Q: What does PET-MAD-S 1.6 (machine-learned potential) give for Zr2V2CN3 (Pm)?
A: The V/N is 10.6 Å^3/atom.

Q: What does PBEsol give for Sr4CdHgAs4 (Cm) (+0.5% biaxial strain in the (001) plane)?
A: The V/N is 28.0 Å^3/atom.